Mo(110)/wz-Al0.67Sc0.33N(0001)/Mo(110) heterostructure under short-circuit conditions, 8 cation planes thick, ordered alloy with zigzag chains of the rarer cation, bcc Mo strained to fit the film, abrupt single-domain model, with Sc in place of all the outermost cations at its top interface | PBEsol on r2SCAN+rVV10 geometries (remark: not checked against measurements) | energy difference between the two polarisation directions (upward minus downward): 0.28 J/m²
TiN/o-Hf0.5Zr0.5O2/TiN stack in short circuit ((001)-oriented Pca2_1 film, Ti-terminated (111) electrodes), 8 cation planes thick, ordered alloy, rock-salt TiN strained to fit the film, abrupt single-domain model, polarization counted from cubic fluorite, with 1/2 O removed and 1/2 F added for each outermost cation at its top interface | PBEsol with a finer k-mesh on r2SCAN+rVV10 geometries (remark: not checked against measurements) | energy difference between the two polarisation directions (upward minus downward): -0.10 J/m²